DFT results

Within GGA-PBEsol, Ag1 Br3 Li2 (P-3m1) is found to have a magnitude ratio of negative to positive mode contributions to the CTE at 300 K (PBEsol) of 1 % and a PBEsol adiabatic pressure derivative of temperature (∂T/∂p)_S at 300 K of 19.4 K/GPa.